Formula & Space group & Case & Method & Remark & Result \\
\hline
cadmium diphosphide & #98 & substitutional O on the P site & r2SCAN with HSE06 band edges & - & E(+1/-1) - E$_{VBM}$ 1.19 eV; E$_{CBM}$ - E(+1/-1) 0.18 eV \\
anatase (titanium dioxide) & - & substitutional Y on the Ti site & DFT-r2SCAN & the host may rearrange around Y_Ti(+1) & E(+1/0) - E$_{VBM}$ 0.18 eV \\
alpha-calcium pentafluoroaluminate & - & substitutional La on the Ca site & DFT-HSE06 & - & E(+1/-1) - E$_{VBM}$ 8.60 eV; E$_{CBM}$ - E(+1/-1) 1.03 eV \\
alumina & #60 & substitutional N on the O site, site 8d at 0.15 0.39 0.4 & DFT-HSE06 & further charges may be stable & E(+3/+1) - E$_{VBM}$ 1.04 eV; E$_{CBM}$ - E(+3/+1) 6.45 eV; E(+1/0) - E$_{VBM}$ 1.76 eV; E$_{CBM}$ - E(+1/0) 5.73 eV; E(0/-1) - E$_{VBM}$ 2.76 eV; E$_{CBM}$ - E(0/-1) 4.73 eV \\
zinc-blende ZnSe & F-43m & Zr on Zn's site & DFT-HSE06 & further charges may be stable & E(+2/+1) - E$_{VBM}$ 1.35 eV; E$_{CBM}$ - E(+2/+1) 1.06 eV; E(+1/0) - E$_{VBM}$ 2.27 eV; E$_{CBM}$ - E(+1/0) 0.15 eV \\
Zn$_2$SeS & #160 & vacancy on the Zn sublattice, site 3a at 0 0 0.49 & r2SCAN with HSE06 band edges & - & E(-1/-2) - E$_{VBM}$ 0.95 eV; E$_{CBM}$ - E(-1/-2) 1.66 eV \\
calcium selenate & #88 & vacancy on the Ca sublattice & r2SCAN with HSE06 band edges & further charges may be stable & E(-1/-2) - E$_{VBM}$ 2.00 eV; E$_{CBM}$ - E(-1/-2) 3.78 eV \\
In2AlN3 & Cmc21 & In vacancy & r2SCAN with HSE06 band edges & further charges may be stable & E(+3/0) - E$_{VBM}$ 0.89 eV; E$_{CBM}$ - E(+3/0) 1.17 eV; E(0/-1) - E$_{VBM}$ 1.53 eV; E$_{CBM}$ - E(0/-1) 0.53 eV; E(-1/-2) - E$_{VBM}$ 1.81 eV; E$_{CBM}$ - E(-1/-2) 0.25 eV \\
Si2Se3S & Cm & S vacancy & r2SCAN+rVV10 with HSE06 band edges & - & E(0/-1) - E$_{VBM}$ 2.66 eV; E$_{CBM}$ - E(0/-1) 0.23 eV \\
C4H4BrN2NaO3 & C2/c & N vacancy, site 8f at 0.25 0.49 0.99 & DD-RSH-CAM & - & E(+1/0) - E$_{VBM}$ 2.66 eV; E$_{CBM}$ - E(+1/0) 4.11 eV; E(0/-1) - E$_{VBM}$ 4.78 eV; E$_{CBM}$ - E(0/-1) 2.00 eV \\
monoclinic hafnium oxide & - & Ti–Al complex (Ti$_\text{Hf}$–Al$_\text{Hf}$) & PBE0 & the host may rearrange around Al_Hf–Ti_Hf(+1) & E(+1/0) - E$_{VBM}$ 0.94 eV \\
h-boron nitride & - & C–Al complex (C$_\text{N}$–Al$_\text{B}$) & DFT-HSE06 & - & E(+1/0) - E$_{VBM}$ 0.85 eV; E$_{CBM}$ - E(+1/0) 4.70 eV; E(0/-1) - E$_{VBM}$ 2.56 eV; E$_{CBM}$ - E(0/-1) 2.99 eV \\
AgCd2AlTe4 & I-42m & N on Te's site & DFT-HSE06 & - & E(0/-1) - E$_{VBM}$ 0.06 eV; E$_{CBM}$ - E(0/-1) 1.77 eV \\
Ca$_5$Ga$_6$O$_{14}$ & #36 & Ga-on-Ca antisite defect, site 8b at 0.16 0.4 0.5 & DD-RSH-CAM & further charges may be stable & E(+1/-1) - E$_{VBM}$ 5.47 eV; E$_{CBM}$ - E(+1/-1) 1.33 eV \\
wurtzite BeO & P63mc & F on O's site next to F on O's site & PBE0 & F_O–F_O(-3) may not be converged; F_O–F_O(-4) may not be converged; the host may rearrange around F_O–F_O(-4) & E(-3/-4) - E$_{VBM}$ 9.04 eV \\
Zr$_3$O$_3$N$_2$ & #63 & vacancy on the Zr sublattice, site 4c at 0 0.19 0.25 & DFT-HSE06 & - & E(+2/+1) - E$_{VBM}$ 1.69 eV; E$_{CBM}$ - E(+2/+1) 2.39 eV; E(+1/0) - E$_{VBM}$ 1.93 eV; E$_{CBM}$ - E(+1/0) 2.15 eV; E(0/-4) - E$_{VBM}$ 2.36 eV; E$_{CBM}$ - E(0/-4) 1.72 eV \\
MgCdTe$_2$ & #122 & interstitial H atom & DD-RSH-CAM & - & E(+1/-1) - E$_{VBM}$ 1.58 eV; E$_{CBM}$ - E(+1/-1) 1.40 eV \\
chalcopyrite BeSnP$_2$ & - & substitutional Cr on the Sn site & DFT-HSE06 & - & E(0/-1) - E$_{VBM}$ 0.63 eV; E$_{CBM}$ - E(0/-1) 1.02 eV; E(-1/-2) - E$_{VBM}$ 1.54 eV; E$_{CBM}$ - E(-1/-2) 0.10 eV \\
zinc-blende gallium arsenide & #216 & Si–Cu complex (Si$_\text{Ga}$–Cu$_\text{Ga}$) & DFT-HSE06 & at or just beyond a band edge in HSE06 & E(+1/0) - E$_{VBM}$ -0.04 eV; E$_{CBM}$ - E(+1/0) 1.39 eV \\
cubic diamond (carbon) & - & H–Mg complex (H$_\text{i}$–Mg$_\text{C}$) & DFT-r2SCAN & at or just beyond a band edge in HSE06 & E(+2/+1) - E$_{VBM}$ -0.49 eV \\
Ca$_2$ZrO$_4$ & #55 & substitutional La on the Ca site & r2SCAN with HSE06 band edges & further charges may be stable & E(+1/0) - E$_{VBM}$ 4.82 eV; E$_{CBM}$ - E(+1/0) 0.64 eV \\
rock-salt MgSe & Fm-3m & Sc on Mg's site & r2SCAN with HSE06 band edges & further charges may be stable & E(+1/0) - E$_{VBM}$ 2.15 eV; E$_{CBM}$ - E(+1/0) 0.51 eV \\
strontium hexafluorozirconate & #67 & substitutional Cr on the Zr site & DFT-HSE06 & - & E(+2/+1) - E$_{VBM}$ 0.09 eV; E$_{CBM}$ - E(+2/+1) 8.63 eV; E(+1/0) - E$_{VBM}$ 1.39 eV; E$_{CBM}$ - E(+1/0) 7.32 eV; E(0/-1) - E$_{VBM}$ 3.27 eV; E$_{CBM}$ - E(0/-1) 5.45 eV \\
CdGa$_4$P$_4$S & #160 & vacancy on the S sublattice & r2SCAN with HSE06 band edges & further charges may be stable & E(+2/0) - E$_{VBM}$ 0.14 eV; E$_{CBM}$ - E(+2/0) 2.22 eV; E(0/-1) - E$_{VBM}$ 1.46 eV; E$_{CBM}$ - E(0/-1) 0.90 eV; E(-1/-2) - E$_{VBM}$ 1.91 eV; E$_{CBM}$ - E(-1/-2) 0.45 eV \\
CaAl2Si2-type BaMg$_2$As$_2$ & - & native Ba interstitial & r2SCAN+rVV10 with HSE06 band edges & further charges may be stable & E(+2/+1) - E$_{VBM}$ 1.57 eV; E$_{CBM}$ - E(+2/+1) 0.10 eV; E(+1/0) - E$_{VBM}$ 1.64 eV; E$_{CBM}$ - E(+1/0) 0.03 eV \\
neodymium oxychloride & #129 & O-on-Cl antisite defect & r2SCAN with HSE06 band edges & 4f levels left out & E(+2/+1) - E$_{VBM}$ 0.59 eV; E$_{CBM}$ - E(+2/+1) 5.47 eV; E(+1/0) - E$_{VBM}$ 1.82 eV; E$_{CBM}$ - E(+1/0) 4.25 eV; E(0/-1) - E$_{VBM}$ 2.44 eV; E$_{CBM}$ - E(0/-1) 3.63 eV \\
Ba$_2$MgB$_6$O$_{12}$ & #148 & vacancy on the Ba sublattice & r2SCAN with HSE06 band edges & - & E(-1/-2) - E$_{VBM}$ 2.48 eV; E$_{CBM}$ - E(-1/-2) 4.71 eV \\
LiGeSe$_2$ & #2 & substitutional Cl on the Se site, site 2i at 0.26 0.66 0.07 & r2SCAN with HSE06 band edges & further charges may be stable & E(+1/-1) - E$_{VBM}$ 1.32 eV; E$_{CBM}$ - E(+1/-1) 0.75 eV \\
M'-lutetium tantalate & - & substitutional F on the O site, site 4g at 0.25 0.08 0.59 & DFT-HSE06 & - & E(+1/0) - E$_{VBM}$ 4.87 eV; E$_{CBM}$ - E(+1/0) 0.88 eV; E(0/-1) - E$_{VBM}$ 5.39 eV; E$_{CBM}$ - E(0/-1) 0.37 eV \\
zinc-blende ZnS & F-43m & Na on Zn's site next to Na on Zn's site & DFT-r2SCAN & - & E(0/-2) - E$_{VBM}$ 0.50 eV \\
CaCN2 & R-3m & N vacancy & DD-RSH-CAM & - & E(+1/0) - E$_{VBM}$ 4.95 eV; E$_{CBM}$ - E(+1/0) 1.30 eV; E(0/-1) - E$_{VBM}$ 5.57 eV; E$_{CBM}$ - E(0/-1) 0.67 eV \\
NbRhGe & #216 & substitutional As on the Ge site & DD-RSH-CAM & further charges may be stable & E(+1/0) - E$_{VBM}$ 1.06 eV; E$_{CBM}$ - E(+1/0) 0.00 eV \\